Computed values

[GGA-PBEsol] Cd3SeTe2 (space group C2), Se_Te×, cell size N_atoms = 24: average nearest-neighbor outward relaxation at the defect site = -0.133 Å, max. displacement of host atoms = 0.141 Å
[GGA-PBEsol] tungsten molybdenum nitride (WMoN2) (space group P3m1), In_Mo, 1 out of 9: lattice parameter a = 2.949 Å, lattice parameter c = 6.273 Å, average bond length at the dopant site (4 nearest neighbors) = 2.371 Å, ΔV/V (per-atom volumes) = 2.113 %
[PET-OMat-S (machine-learned potential)] molybdenum boride (Mo3B2) (space group P4/mbm), Ga_B, 1 out of 12: substitution energy E_sub = 2.20 eV
[LDA] SnGeSi (space group P3m1), Sb_Sn (next to 4 Si), 1 out of 8: electronic density of states near the Fermi level (within about 0.4 eV) = 0.203 states/eV per atom
[GGA-PBEsol] Mn2CuSn (space group Ama2): calculated band-gap energy = 0.00 eV
[GGA-PBEsol] Zn5SeTe4(11-20) surface (space group R3m), film thickness 8.5 Å: calculated band-gap energy = 1.75 eV
[GGA-PBE] Mg3SSeTe(11-20) surface (space group P3m1), film thickness 4.3 Å: electron affinity χ = 3.16 eV
[revPBE] niobium tungsten molybdenum selenide (NbWMo2Se8) (space group P3m1): electronic density of states near the Fermi level (within about 0.4 eV) = 0.217 states/eV per atom
[LDA] FeC2N2Te2 (space group C2/m), sheet, 2 layers (remark: doubtful): harmonic mean of the directional hole effective masses = 2.930 m0
[LDA] HfO2 (space group P42/nmc), (101) surface, 11.9 Å film: ionisation energy = 7.07 eV
[GGA-PBEsol] ZrO2 (space group Ccce), Nb substituting for Zr, under +2% of biaxial strain in the (110) plane, 1 in 8: calculated widest DOS gap near the Fermi level EF = 3.205 eV, calculated energy of the lowest unoccupied state relative to the highest occupied state = 0.000 eV; vs experimental value: ZrO2 (phase not stated): band gap 5.8 eV (gate oxide)
[GGA-PBEsol] Ga2CS (space group R3m): E_form = -0.03 eV per atom